First-principles data

Q: What does r2SCAN give for VMgSiO4 (Imma)?
A: The mass per unit volume is 4.11 g/cm^3, the decomposition energy ΔEd (compound minus competing phases) is 30 meV/atom and the E_coh per atom is 6.02 eV per atom.

Q: What does HSE06 give for Cs3TaSe4 (Pnma)?
A: The heat of formation is -1.3 eV per atom.